Simulation summary

r2SCAN meta-GGA gives RbCdAs [P4/nmm] an ion-clamped dielectric constant (r²SCAN) of 8.52.

r²SCAN+rVV10 predicts that VO(AsO4) [Cc] has a self-trapping energy EST for electrons of 0.45 eV, a depth of the electron polaron state below the conduction band minimum of 1.12 eV and an electron self-trapping energy at a metal or metalloid site of 0.45 eV.

r²SCAN+U predicts that MgAs2O4 [P4_2/mbc] has a ρ of 4.04 g/cm^3.

r2SCAN meta-GGA predicts that TiWO5 [P4/n] has a mean atomic volume of 13.4 Å³ per atom.

HSE06, with the vacuum from r²SCAN+rVV10 predicts that a LaYS4(100) slab [P2_1] (against: TiO2) has a HSE06 ionization potential of 5.93 eV and a depth of the HSE06 conduction band minimum below the vacuum level of 4.88 eV.

HSE06 hybrid DFT predicts that ordered In0.5Al0.5P [I-42d] has a magnetic moment of 0.00 μB per atom.

the study of adsorption in HSE06+D4 (starting from r²SCAN's structures) gives an AgScV2O7(100) slab [P2_1/c] (slab: large) an OH adsorption energy (HSE06+D4) of 1.82 eV.

r2SCAN meta-GGA predicts that double perovskite barium magnesium tungstate has a ρ of 7.21 g/cm^3, a formation energy ΔEcp relative to the most competing phases of -54 meV atom⁻¹ and a cohesive energy Ec of 6.08 eV/atom.